| Formula | Symmetry | Case | Functional | Result |
|---|---|---|---|---|
| NaH3NBr | P21 | - | MACE-MPA-0+D3(BJ) (machine-learned potential) | shear modulus (Hill average) 6.37 GPa; Young's modulus (Hill average) 17.10 GPa; Poisson's ratio (Hill average) 0.342; longitudinal speed of sound in a polycrystal 3.547 km/s; transverse speed of sound in a polycrystal 1.740 km/s; elastic Debye temperature 232.0 K |
| monoclinic In₂Ga₃P₄Sb | Cm | - | hybrid DFT (HSE06) | calculated smallest direct gap 1.456 eV |
| orthorhombic AgInTeS | I2₁2₁2₁ | +2% uniaxial deformation along [100] | HSE06@PBE | calculated smallest direct gap 1.080 eV |
| rhombohedral Au₂AgSn₄ | R3̄m | - | r2SCAN+SOC | density of states within about 0.2 eV of the Fermi level 0.372 states/eV per atom |
| tetragonal TaW₃Co₈ | P4̄m2 | - | DFT (r2SCAN) | net moment 1.29 μB/atom |
| rhombohedral UMo₆S₈ | R3̄ | +1% (101̄0) biaxial strain | PET-OMat-S (machine-learned potential) | energy relative to the unstrained cell 2.225 meV/atom; mean in-plane stress, positive in tension 1.892 GPa |
| In4TeSeS2 | P1 | Cm order with 30% unlike pairs | RPA@r2SCAN | energy relative to the Cm order with 50% unlike pairs 7.301 meV/atom |
| monoclinic Ca₂ZnIn₂ | C2/m | - | hybrid DFT (HSE06) | calculated band gap 0.00 eV |
| Ag2P2S7 | C2/m | - | SCAN+rVV10 | density of states within about 0.4 eV of the Fermi level 0.501 states/eV per atom |
| monoclinic Co₂Pd₂Ni₃ | C2/m | - | PET-OMat-S (machine-learned potential) | lowest optical phonon at the zone centre (negative if imaginary) 110.5 cm⁻¹ |
| trigonal Mg₂NiO₃ | P3̄m1 | - | PBEsol+SOC | calculated band gap 1.22 eV |
| Mg4HgSe5 | R-3m | - | hybrid DFT (HSE06) | onset of strong absorption (10 per μm) 2.788 eV; reflectance at 589 nm 24.94 %; refractive index at 589 nm 2.994; extinction coefficient at 589 nm 0.054; refractive index at 193 nm 2.155; extinction coefficient at 193 nm 2.319 |